W (Im-3m), iridium atoms randomly occupying tungsten lattice sites, 3.0 defects per 100 lattice sites, static lattice, directionally averaged
functional: LDA + Kubo-Greenwood on PBEsol geometries
residual resistivity: 15.1 μΩ cm
residual resistivity per defect concentration: 5.0 μΩ cm per % of sites

a-CoSi, melt-quenched, FM starting moments, ions held fixed, spin-resolved conductivities summed
functional: LDA + Kubo-Greenwood on PBEsol geometries
remark: the same calculation in PBEsol missed its lab check on glasses; spin mixing could raise it; the true value may be far higher, owing to localization; a learned potential made the glass
residual resistivity: 275 μΩ cm

amorphous Ni36Al24O40, melt-quenched, begun with parallel moments, atoms at rest, two spin channels in parallel
functional: PBEsol + Kubo-Greenwood
remark: this method missed its lab check on glasses; the cells have too few levels near the Fermi level for a sure extrapolation; spin mixing could raise it; the true value may be far higher, owing to localization; its elements have begun to separate, so it may depend on the cell's size; one sample has a void; a learned potential made the glass
residual resistivity: 693 μΩ cm

TiSi<sub>2</sub> (Fddd), ruthenium atoms randomly occupying titanium lattice sites, concentration 36% on the titanium sublattice, 11.9 per 100 sites overall, frozen ions, orientationally averaged
functional: PBEsol + Kubo-Greenwood
remark: the true value may be far higher, owing to localization
residual resistivity: 330 μΩ cm
residual resistivity per defect concentration: 28 μΩ cm per % of sites

Cu (Fm-3m), indium atoms randomly occupying copper lattice sites, 25.0 defects per 100 lattice sites, static lattice, directionally averaged
functional: r2SCAN + Kubo-Greenwood on PBEsol geometries
remark: the lattice partly rebuilt itself on relaxing; a cell changed shape, which a film might not allow
residual resistivity: 22.9 μΩ cm
residual resistivity per defect concentration: 0.92 μΩ cm per % of sites

ZrN (Fm-3m), copper atoms randomly occupying zirconium lattice sites, concentration 6% on the zirconium sublattice, 2.9 per 100 sites overall, frozen ions, orientationally averaged
functional: PBEsol + Kubo-Greenwood
residual resistivity: 15.1 μΩ cm
residual resistivity per defect concentration: 5.2 μΩ cm per % of sites

Al3Sc (Pm-3m), randomly placed Cu atoms on Al sites, 5.8 per 100 lattice sites, or 8% of the Al sites, atoms at rest, averaged over directions
functional: r2SCAN + Kubo-Greenwood on PBEsol geometries
residual resistivity: 23.6 μΩ cm
residual resistivity per defect concentration: 4.1 μΩ cm per % of sites